{"formula": "a single Ag adatom on W(110)", "xc": "transition-state theory on RPBE with r²SCAN+rVV10's prefactor", "remark": "the same calculation in r2SCAN+rVV10 missed its lab check on barriers; only a scale, as the barrier is under 3 kT", "adatom hop rate per path along the easy diffusion direction at 400 °C [s⁻¹]": 3.2e+10}
{"formula": "individual Mo adatom on Ti(0001) at +1.5% (tensile) in-plane biaxial strain", "xc": "transition-state theory on PBEsol", "remark": "not checked against measurements; a lower route may have been missed; functionals disagree on its spin", "adatom hop rate per path along the easy diffusion direction at 25 °C [s⁻¹]": 2.4e+08, "adatom hop rate per path along the easy diffusion direction at 100 °C [s⁻¹]": 1.4e+09, "adatom hop rate per path along the easy diffusion direction at 250 °C [s⁻¹]": 1.1e+10, "adatom hop rate per path along the easy diffusion direction at 400 °C [s⁻¹]": 3.5e+10}
{"formula": "a single Ru adatom on monolayer 1T-HfS2", "xc": "transition-state theory on rev-vdW-DF2 with r²SCAN+rVV10's prefactor", "remark": "the same calculation in r2SCAN+rVV10 missed its lab check on barriers", "adatom hop rate per path along the easy diffusion direction at 25 °C [s⁻¹]": 5.8e-11, "adatom hop rate per path along the easy diffusion direction at 100 °C [s⁻¹]": 2.3e-06, "adatom hop rate per path along the easy diffusion direction at 250 °C [s⁻¹]": 0.40, "adatom hop rate per path along the easy diffusion direction at 400 °C [s⁻¹]": 320}
{"formula": "one adsorbed Mo atom on an Cu(110) substrate", "xc": "transition-state theory on PBEsol with r²SCAN+rVV10's prefactor", "remark": "the same calculation in r2SCAN+rVV10 missed its lab check on barriers; the adatom is metastable, as it's lower once it enters or rearranges the surface; functionals disagree on its spin", "adatom hop rate per path along the easy diffusion direction at 25 °C [s⁻¹]": 1.2e+09, "adatom hop rate per path along the easy diffusion direction at 100 °C [s⁻¹]": 5.2e+09, "adatom hop rate per path along the easy diffusion direction at 250 °C [s⁻¹]": 2.7e+10, "adatom hop rate per path along the easy diffusion direction at 400 °C [s⁻¹]": 6.6e+10}
{"formula": "one adsorbed Ag atom on an Pt(111) substrate", "xc": "transition-state theory on PBEsol with r²SCAN+rVV10's prefactor", "remark": "the same calculation in r2SCAN+rVV10 missed its lab check on barriers", "adatom hop rate per path along the easy diffusion direction at 25 °C [s⁻¹]": 9.1e+09, "adatom hop rate per path along the easy diffusion direction at 100 °C [s⁻¹]": 2.6e+10}
{"formula": "single adatom of Cu on Mo(110) with one quarter of its top-layer sites taken by Zn", "xc": "transition-state theory on r²SCAN+rVV10", "remark": "not checked against measurements; the added element's arrangement is assumed", "adatom hop rate per path along the easy diffusion direction at 25 °C [s⁻¹]": 340000, "adatom hop rate per path along the easy diffusion direction at 100 °C [s⁻¹]": 7.8e+06, "adatom hop rate per path along the easy diffusion direction at 250 °C [s⁻¹]": 2.8e+08, "adatom hop rate per path along the easy diffusion direction at 400 °C [s⁻¹]": 2e+09}
{"formula": "single adatom of Cu on Ru(0001) with one quarter of its top-layer sites taken by Zn", "xc": "transition-state theory on r²SCAN+rVV10 with PBEsol's prefactor", "remark": "not checked against measurements; the slab's magnetism may be an artefact; the added element's arrangement is assumed", "adatom hop rate per path along the easy diffusion direction at 25 °C [s⁻¹]": 1e+07, "adatom hop rate per path along the easy diffusion direction at 100 °C [s⁻¹]": 1.2e+08, "adatom hop rate per path along the easy diffusion direction at 250 °C [s⁻¹]": 1.8e+09, "adatom hop rate per path along the easy diffusion direction at 400 °C [s⁻¹]": 8.5e+09}
{"formula": "a single Ru adatom on bare NiSi(010), in the setting Pnma, whose b is the shortest axis", "xc": "transition-state theory on rev-vdW-DF2 with r²SCAN+rVV10's prefactor", "remark": "the same calculation in r2SCAN+rVV10 missed its lab check on barriers; probably depends on the cell's size; the thin slab distorts; the surface is metastable, as it has a lower form", "adatom hop rate per path along the easy diffusion direction at 25 °C [s⁻¹]": 6.3e-20, "adatom hop rate per path along the easy diffusion direction at 100 °C [s⁻¹]": 1.7e-13, "adatom hop rate per path along the easy diffusion direction at 250 °C [s⁻¹]": 3.5e-06, "adatom hop rate per path along the easy diffusion direction at 400 °C [s⁻¹]": 0.041}